Computed values

crystal, symmetry, theory, remark, result
V2MoWO10, P-4, LDA, not the ground state, calculated E_gap 0.0 eV
CuBiOTe, P4/nmm, r²SCAN, -, volume 20 A^3/atom